Computed values

LaPdP(11-20) surface [P6_3/mmc, hexagonal], d_slab = 4.2 Å; HSE06 (remark: doubtful: it includes the strain energy of another functional's geometry); surface energy per unit area: 1.2 J m-2
Cr2Mn [P-3m1, trigonal]; BLYP; calculated band-gap energy: 0.0 eV
sodium copper trifluoride(001) surface [Pnma, orthorhombic], d_slab = 5.4 Å; PBEsol+U (remark: doubtful: it includes the strain energy of another functional's geometry); surface energy per unit area: 0.3 J m-2
Hf2Zr3C2N3 [I4/mmm], (001) surface, 11.4 Å film; HSE06; WF: 1.8 eV
LaY4Al5(110) surface [P4/mmm, tetragonal], d_slab = 10.2 Å; HSE06 (remark: doubtful: it includes the strain energy of another functional's geometry); surface energy per unit area: 1.1 J m-2
In2GaPAs2 [P1], Si substituting for P, 1 in 6; HSE06; calculated largest spacing between adjacent energy levels near the Fermi level: 0.802 eV; calculated electronic gap between occupied and empty levels: 0.000 eV
Ca3Ag2Zn [P4/mmm], (110) surface, 7.7 Å film; r²SCAN+SOC; surface energy per unit area: 0.7 J m-2
GaAlNAs [Cm], neutral Al-on-Ga antisite (next to 3 N), 36-atom cell, from the pure elements; MACE-MPA-0 (machine-learned potential) (remark: doubtful: it relaxed to a cell whose proportions differ from the given one's by over 8%); E_f: -1.3 eV
NiAg2Al5 [R3m, rhombohedral]; PBEsol; cell volume per atom: 15 Å³/atom
ScNbCo2Sb2 [Pmn2_1, orthorhombic]; HSE06; cell volume per atom: 18 Å³/atom
TiGaF5 [C2/c, monoclinic], neutral Ga antisite on the Ti site, cell size N_atoms = 28; MS-PBEl; total magnetization of the cell: 1.001 Bohr magnetons; largest single-site spin moment (m_max): 0.461 Bohr magnetons
LiCeCu2P2 [P-3m1], (11-20) surface, 4.0 Å film; HSE06 (remark: doubtful: it includes the strain energy of another functional's geometry); surface energy per unit area: 1.0 J m-2
CuSn2GaO4 [C2/m], F substituting for O (next to 1 Ga and 3 Sn), 1 in 16; LDA+U; calculated largest spacing between adjacent energy levels near the Fermi level: 0.630 eV; calculated electronic gap between occupied and empty levels: 0.000 eV
Ti6Ru5Ir [Immm], (001) surface, 19.4 Å film; MACE-MPA-0 (machine-learned potential); surface energy per unit area: 2.3 J m-2
Mg4IrNiIn2 [P-6m2, hexagonal], Al on the Mg site (next to 3 In, 3 Ir, 4 Mg and 1 Ni), 25% Al-doped; HISS; DOS within ~0.4 eV of EF: 0.290 states/eV per atom
Zn7S5Te2 [Cm]; r2SCAN; calculated largest spacing between adjacent energy levels near the Fermi level: 1.427 eV; calculated electronic gap between occupied and empty levels: 1.427 eV
ScAgF4 [P21/c], (010) surface, 5.2 Å film; HISS; calculated band-gap energy: 6.1 eV
ordered CuGa0.75Al0.25O2 [P-3m1, trigonal], N on the O site (site 1 of 4), 12.5% N-doped; LDA (remark: doubtful: the moment doesn't fit the electron count, so bands are partly filled on this k-mesh); calculated largest spacing between adjacent energy levels near the Fermi level: 0.445 eV; calculated electronic gap between occupied and empty levels: 0.000 eV
PtAg3 [Pm-3m]; PET-MAD-S 1.6 (machine-learned potential); cell volume per atom: 17 Å³/atom
Sr3CuSn3 [P-1, triclinic], Ca on the Sr site (14-fold site), 1 in every 12 substituted; r2SCAN; DOS within ~0.4 eV of EF: 0.310 states/eV per atom
Ti2V2Mn(110) surface [I4/mmm, tetragonal], d_slab = 8.5 Å; HISS; calculated band-gap energy: 0.0 eV
Zr2AuZn [P4/mmm, tetragonal]; r²SCAN+SOC; calculated band-gap energy: 0.0 eV
SrPdZnGe2 [I-4m2], (100) surface, 8.5 Å film; r²SCAN+SOC (remark: doubtful); DOS within ~0.2 eV of EF: 0.391 states/eV per atom
layered perovskite Sr2RuO4 [I4/mmm], Rh substituting for Ru, 1 in 5; MACE-MPA-0 (machine-learned potential); substitution energy E_sub: 0.7 eV